DFT results

| formula | space group | system | method | remark | result |
|---|---|---|---|---|---|
| La<sub>2</sub>AuGa | P4/mmm, No. 123 | - | r2SCAN meta-GGA | - | Au quadrupolar coupling constant C<sub>Q</sub> (absolute value) 17.1 MHz; highest NQR transition frequency for Au 8.54 MHz |
| BaTiIrO6 | P312 | 193Ir Mössbauer spectrum | r2SCAN meta-GGA | - | Ir Mössbauer ΔE<sub>Q</sub> 0.28 mm/s; zz component of the Ir electric-field-gradient tensor in its principal axis system 1.81 ×10²¹ V/m²; η of the EFG at Ir 0.35 |
| film of ZrSi<sub>2</sub>(010) on BaGeF<sub>6</sub>(10-10) | - | - | r²SCAN+rVV10 | this method failed a lab check: work of separation | W<sub>sep</sub> 0.56 J/m2 |
| K<sub>3</sub>NpO<sub>4</sub>(OH)<sub>2</sub>·2H<sub>2</sub>O | P2<sub>1</sub>/c, No. 14 | at T = 300 K | r2SCAN meta-GGA | - | single-grain lattice thermal conductivity κ<sub>l</sub> (a axis, 100 nm grain) 0.86 W m-1 K-1 |
| Ge(TeO<sub>3</sub>)<sub>2</sub> | P2<sub>1</sub>/c, No. 14 | - | r2SCAN meta-GGA | - | polaron effective mass m*<sub>p</sub> (electron) 4.6 m_e; α<sub>h</sub> 4.15; binding energy E<sub>pol</sub> of a hole polaron 269 meV |
| CeAuSn | P6<sub>3</sub>/mmc, No. 194 | - | r2SCAN meta-GGA | - | zz component of the Au electric-field-gradient tensor in its principal axis system 34.0 ×10²¹ V/m²; η of the EFG at Au 0.00; Au quadrupolar coupling constant C<sub>Q</sub> (absolute value) 449 MHz; highest NQR transition frequency for Au 225 MHz |
| CaIrGaSn | C2/m, No. 12 | - | r2SCAN meta-GGA | - | zz component of the Ir electric-field-gradient tensor in its principal axis system -8.07 ×10²¹ V/m²; η of the EFG at Ir 0.70 |
| Nb6CoRu | Pm-3 | - | r²SCAN with spin–orbit coupling | - | magnetic anisotropy energy density 0.077 MJ/m³; magnetocrystalline anisotropy energy 0.064 meV per magnetic atom |
| Mg4CdS5 | P3m1 | holes | r²SCAN with spin–orbit coupling | - | highest power factor normalised by the relaxation time at 300 K 3.5 ×10¹⁰ W/(m K² s); highest power factor normalised by the relaxation time at 600 K 8.1 ×10¹⁰ W/(m K² s); highest power factor normalised by the relaxation time at 900 K 14 ×10¹⁰ W/(m K² s) |
| BaZnB<sub>2</sub>O<sub>5</sub> | C2, No. 5 | - | r2SCAN meta-GGA | - | B rms displacement from equilibrium along a, ⟨u_a²⟩^(1/2), at 298 K 0.088 Å; root-mean-square displacement of boron atoms along b at 298 K 0.084 Å; rms displacement of B along c at 298 K 0.113 Å; O rms displacement from equilibrium along a, ⟨u_a²⟩^(1/2), at 298 K 0.101 Å; root-mean-square displacement of oxygen atoms along b at 298 K 0.091 Å; rms displacement of O along c at 298 K 0.139 Å |
| Li<sub>2</sub>VCl<sub>4</sub> | Cmmm, No. 65 | - | r²SCAN with spin–orbit coupling | - | magnetic anisotropy energy density 0.0074 MJ/m³; magnetocrystalline anisotropy energy 0.0063 meV per magnetic atom |
| La<sub>2</sub>Au<sub>6</sub>Zn | P-3m1, No. 164 | 197Au Mössbauer effect | r2SCAN meta-GGA | - | Au Mössbauer ΔE<sub>Q</sub> -1.08 mm/s; zz component of the Au electric-field-gradient tensor in its principal axis system -9.70 ×10²¹ V/m²; η of the EFG at Au 0.54 |
| MnFeCo<sub>2</sub> | Imm2, No. 44 | - | r²SCAN with spin–orbit coupling | - | m<sub>L</sub>(Mn) with spins along the c direction 0.012 μB; m<sub>L</sub>(Fe) with spins along the c direction 0.052 μB; Mn orbital magnetic moment (spin quantization axis along a) 0.014 μB; Fe orbital magnetic moment (spin quantization axis along a) 0.052 μB |
| TaVMn<sub>2</sub>Ir<sub>2</sub>Al<sub>2</sub> | P-4m2, No. 115 | - | r2SCAN meta-GGA | - | zz component of the Ir electric-field-gradient tensor in its principal axis system -0.57 ×10²¹ V/m²; η of the EFG at Ir 0.70; Ir quadrupolar coupling constant C<sub>Q</sub> (absolute value) 11.2 MHz; highest NQR transition frequency for Ir 6.03 MHz |
| Ba<sub>5</sub>Ta<sub>2</sub>O<sub>9</sub>(O<sub>2</sub>) | C2/c, No. 15 | V<sub>Ta</sub><sup>0</sup> defect, Ta-rich conditions | r2SCAN meta-GGA | - | ΔE<sub>f</sub> without atomic relaxation 18.09 eV |
| bixbyite In<sub>2</sub>O<sub>3</sub> | - | Pm<sub>In</sub> defect, Wyckoff 24d, x = 0.28, y = 0, z = 0.25, optimal growth conditions for forming this defect | r²SCAN with HSE06 band edges | further charges may be stable | formation energy ΔE<sub>f</sub> with the Fermi level at the center of the bandgap 0.72 eV |
| orthorhombic KCaF<sub>3</sub> | Pnma, No. 62 | La<sub>Ca</sub> defect | r²SCAN with HSE06 band edges | - | charge-state transition level (0/-1) under the CBM 0.23 eV |
| ZnAuTe<sub>2</sub> | I-42d, No. 122 | 197Au Mössbauer effect | r²SCAN+rVV10 | - | Au Mössbauer ΔE<sub>Q</sub> 0.23 mm/s; zz component of the Au electric-field-gradient tensor in its principal axis system 2.15 ×10²¹ V/m²; η of the EFG at Au 0.00 |
| V3IrPt2 | Imma | - | r2SCAN meta-GGA | - | zz component of the Ir electric-field-gradient tensor in its principal axis system -1.40 ×10²¹ V/m²; η of the EFG at Ir 0.57; Ir quadrupolar coupling constant C<sub>Q</sub> (absolute value) 27.5 MHz; highest NQR transition frequency for Ir 14.5 MHz |
| NbO(AsO<sub>4</sub>) | P4/n, No. 85 | W<sub>Nb</sub> defect | r²SCAN with HSE06 band edges | further charges may be stable | ZPL position for hole capture by a center of charge -1 3.67 eV; Franck-Condon shift d<sub>FC</sub> for capture of a hole by a center of charge -1 1.75 eV; mean phonon energy of the q → q + 1 hole-capture transition with q = -1 58 meV; classical barrier ΔE<sub>b</sub> for non-radiative hole capture in the -1 charge state 0.52 eV; PL band maximum ħω_max for radiative capture of a VBM hole in charge state -1 1.91 eV; FWHM at 300 K of the luminescence from hole capture by a centre of charge -1 0.83 eV |
| La5Ru2Au | I4/mcm | - | r2SCAN meta-GGA | - | Au quadrupolar coupling constant C<sub>Q</sub> (absolute value) 140 MHz; highest NQR transition frequency for Au 69.8 MHz |
| Sc4PtGa3 | P4/mmm | - | r2SCAN meta-GGA | - | zz component of the Pt electric-field-gradient tensor in its principal axis system -7.08 ×10²¹ V/m²; η of the EFG at Pt 0.00 |
| B3 BeTe | - | I<sub>Te</sub> defect, defect formation energy minimized over growth conditions | r²SCAN with HSE06 band edges | further charges may be stable | defect formation energy of the -1 charge state for E<sub>F</sub> at the valence band edge 5.23 eV |
| KSr3PtO6 | R-3c | - | HSE06 hybrid DFT | - | largest absolute integrated magnetization in any Pt atomic sphere 0.43 μB |